Simulation summary

A two-dimensional crystal of TaMoS2Te2 (Pm) (1L) was studied in PET-OMat-S (machine-learned potential) (remark: doubtful: it includes the strain energy of another functional's geometry), where its formation energy equals -0.6 eV per atom.

Zr2PdZn2 (P4/mbm) was studied in GAM, where its average DOS within approximately ±0.4 eV of the Fermi level equals 0.860 states/eV per atom.

An O dopant on a S site (OS) in 1T-NbS2 (substituted fraction x = 1/18) was studied in GFN1-xTB (tight binding) (remark: doubtful: it relaxed to a cell whose proportions differ from the given one's by over 8%), where its average DOS within approximately ±0.4 eV of the Fermi level equals 0.865 states/eV per atom.

Within r²SCAN, a WRh5(010) slab (Amm2) (5.4 Å thick) is found to have a vacuum work function of 4.6 eV.

a half-Heusler ZrPdGe(110) slab (F-43m) (10.8 Å thick) was studied in HSE06, where its valence band maximum below the vacuum level equals 4.1 eV.

A N dopant on an O site (NO) (site 1 of 4) in Na2ZnGeO4 (Pc) (substituted fraction x = 1/16) was studied in LAK, where its net magnetic moment of the simulation cell (spin only) equals 1 μ_B and its largest single-site spin moment (m_max) equals 0.598 μ_B.

An In dopant on a Pb site (InPb) (site 2 of 2) in LiTlPb2O6 (R3) (substituted fraction x = 1/8) was studied in PBEsol, where its net magnetic moment of the simulation cell (spin only) equals 1 μ_B and its largest single-site spin moment (m_max) equals 0.121 μ_B.

Within r²SCAN, a Ca dopant on an Y site (CaY) in CrB-type YSi (substituted fraction x = 1/16) is found to have an average DOS within approximately ±0.4 eV of the Fermi level of 0.493 states/eV per atom.

an ordered CdS0.5Te0.5(100) slab (Pmn2_1) (8.7 Å thick) was studied in PBEsol, where its valence band maximum below the vacuum level equals 5.6 eV.

Within r2SCAN+SOC, a SrCa2Au3(110) slab (P4/mmm) (5.1 Å thick) (remark: doubtful) is found to have an average DOS within approximately ±0.2 eV of the Fermi level of 0.709 states/eV per atom.

Within WC, a BeHg3S4(100) slab (I-42m) (14.0 Å thick) (remark: doubtful: it includes the strain energy of another functional's geometry) is found to have a γ_surf of 0.7 J m⁻².

Within HSE06, a neutral Te-site vacancy (VTe) (4-fold site) in ScAgTe2 (R3m) (supercell size: 28 atoms) is found to have a computed width of the largest electronic gap close to EF of 1.199 eV and a computed energy gap between occupied and unoccupied states of 1.199 eV.

Within HSE06, a neutral Mn-on-Cl antisite defect (MnCl) in a sheet of CaMnCl6 (supercell size: 32 atoms) (remark: doubtful: a label or description may not fit the structure that was computed) is found to have an EA of 6.5 eV.

A Zn dopant on an In site (ZnIn) in LaScIn (P4/nmm) (substituted fraction x = 1/8) was studied in LDA (remark: doubtful: it includes the strain energy of another functional's geometry), where its energy of substitution equals 0.7 eV.

W substituting for Cd in CdO (Fm-3m) (1 in 16) was studied in M11-L, where its average DOS within approximately ±0.4 eV of the Fermi level equals 0.211 states/eV per atom.

Within r²SCAN, Ir5RhCo8 (C2) is found to have a computed energy band gap of 0.0 eV.

Within PBEsol, Mg2La2N2SO (Pm) is found to have an electron band mass of 0.49 m0.

A two-dimensional crystal of AlCl3 (R-3) (1L) was studied in optB88-vdW, where its hole eff. mass (directional harmonic avg.) equals 1.897 m0.

BiSbS3 (C2/m) was studied in vdW-DF2, where its computed minimum direct band gap equals 0.783 eV.

Within r²SCAN, ordered Cu2HgSi0.5Ge0.5S2Se2 (P1) is found to have a mean interatomic distance between silicon and its 4 nearest neighbouring atoms of 2.232 Å.

Within vdW-DF3-opt2, Sb substituting for Si (3-fold site) in GeSi2C3 (Cm) (1 in 12) (remark: doubtful: it includes the strain energy of another functional's geometry) is found to have an energy of substitution of 3.4 eV.

Within r2SCAN+SOC, Y6GaSn2 (P-62m) is found to have an average DOS within approximately ±0.2 eV of the Fermi level of 1.349 states/eV per atom.

a RuNiCu2(11-20) slab (R3m) (6.4 Å thick) was studied in HSE03, where its computed energy band gap equals 0.0 eV.

Within LDA, an AgCu4Zn5(101) slab (P4/mmm) (11.2 Å thick) (remark: doubtful: it includes the strain energy of another functional's geometry) is found to have a γ_surf of 1.7 J m⁻².

La2Pd3Ge5 (C2/c) was studied in HSEsol, where its average DOS within approximately ±0.4 eV of the Fermi level equals 0.279 states/eV per atom.

Within HSE06+D3(BJ), a Cl dopant on a Te site (ClTe) (6-fold site) in sulphotsumoite (Bi3Te2S) (substituted fraction x = 1/12) is found to have a computed energy gap between occupied and unoccupied states of 0.000 eV.

AuSnSb2 (I-42d) was studied in PBEsol+D3(BJ), where its average DOS within approximately ±0.2 eV of the Fermi level equals 0.500 states/eV per atom.

a ScCoFeGe2(100) slab (I-4m2) (5.8 Å thick) was studied in LDA, where its vacuum work function equals 4.3 eV.

a Co2AgAl(11-20) slab (P3m1) (8.1 Å thick) was studied in EAM (force field), where its γ_surf equals 1.4 J m⁻².

A Pb dopant on a Ca site (PbCa) in cubic CaSiO3 perovskite (7.14% Pb substitution) was studied in r²SCAN, where its computed width of the largest electronic gap close to EF equals 4.755 eV and its computed energy gap between occupied and unoccupied states equals 4.755 eV.

Within SevenNet-0 (machine-learned potential), a Co2Ni2InSb(11-20) slab (P-6m2) (6.4 Å thick) (remark: not the ground state) is found to have a γ_surf of 1.0 J m⁻².

Ru substituting for Cu in stannite Cu2CdSnSe4 (I-42m) (1 in 8) was studied in PET-OMat-S+D3(BJ) (machine-learned potential), where its energy of substitution equals 1.9 eV.